Simulation summary

[r2SCAN] CsSbF6 (space group R-3), (14-50) facet: surface energy = 0.1 J/m2
[r²SCAN+rVV10] Zr3BiTe (space group P4/nmm): formation energy per atom = -0.6 eV per atom
[HSE06] Ga2Ca3O6 (space group P21/c): calculated smallest direct gap = 4.79 eV
[the study of doping limits (r²SCAN, against HSE06's band edges)] InScN2 (space group Pna21): n-type Fermi-level pinning position below the conduction band edge = -0.78 eV, p-type pinning energy relative to the VBM = 0.70 eV
[the study of doping limits (r²SCAN, against HSE06's band edges)] In2BeSiN4 (space group I-4): n-type Fermi-level pinning position below the conduction band edge = -0.71 eV, p-type pinning energy relative to the VBM = 1.55 eV
[HSEsol] Al8Cu4Ag4Te15S (space group P1): formation energy per atom = -0.5 eV per atom
[HSE06] K2NiF4-type Ca2GeO4 (space group I4/mmm): calculated smallest direct gap = 5.70 eV
[HSE06, as a correction to r²SCAN+U+rVV10] Ni2Mn3O8 (space group C2/m), (110) surface: ionization energy I from DFT-HSE06 = 7.46 eV, depth of the HSE06 conduction band minimum below the vacuum level = 4.59 eV
[r²SCAN, harmonic] CuGeAs2 (space group I-42d): lowest Γ-point optical phonon frequency (r2SCAN, negative if imaginary) = 77 1/cm, maximum Γ-point phonon frequency ω_max (r²SCAN, no non-analytic term correction) = 256 1/cm, r2SCAN frequency of the softest cell-doubling mode (imaginary shown as negative) = 39 1/cm, maximum phonon frequency (r2SCAN) = 256 1/cm, avg. phonon freq. (DFT, r2SCAN) = 166 1/cm, edge wavenumber ratio ν_high/ν_low for the first gap in the r2SCAN lattice vibration spectrum (1 in the absence of a gap) = 1
[r2SCAN] Hg4CdSe5 (space group I-4), (312) surface: surface energy = 0.2 J/m2
[HSE06, as a correction to r²SCAN+rVV10] Sn3TiCa4Si4O20 (space group P-1), (211) facet: ionization energy I from DFT-HSE06 = 8.22 eV, depth of the HSE06 conduction band edge below the vacuum level at the most stable surface = 3.04 eV
[PBEsol] Ti2VMo2 (space group R-3m), (01-15) surface: WF = 4.6 eV
[r2SCAN] Heusler ScNi2Sn (space group Fm-3m), (331) surface, no spin: surface energy = 1.5 J/m2
[r2SCAN] TiIrZn2 (space group Pmmn): magnetization M = 0.0 μB/atom
[r2SCAN] Nb3Ge2 (space group P4/mbm): volumetric mass density = 8.42 g/cm³, E_compound − E_competing phases = 42 meV/atom, cohesive energy of the solid = 5.90 eV per atom, total DOS at the Fermi energy = 0.61 per eV per atom
[r2SCAN] L10 CuNi (space group P4/mmm): formation energy per atom = 0.1 eV per atom
[r2SCAN] ZnPdEr (space group P-62m), H_i center (remark: 4f moments left out): binding energy (BE) of one additional H atom = 0.26 eV, partial atomic volume of a single added H atom = 3.8 Å^3, net cell magnetic moment change ΔM for one added H atom = 0.00 Bohr magnetons
[r2SCAN] InY2N (space group P63/mmc), (10-11) facet: surface energy = 1.1 J/m2
[r2SCAN] AlPd5 (space group Pnma): volume = 15 Å^3/atom
[r2SCAN] Zr4BC3 (space group Pm-3m): formation energy per atom = -0.8 eV per atom
[r²SCAN+rVV10] LaRbSe4 (space group P4/nbm), (001) facet: surface energy = 0.4 J/m2
[r2SCAN] Ga3RuSm2 (space group P63/mmc) (remark: 4f moments left out): magnetization M = 0.0 μB/atom
[r2SCAN] LaMg6Ge2 (space group C2/m): volume = 23 Å^3/atom
[PBEsol] Nb7Zr8ScC16 (space group P-1): K_0 = 269 GPa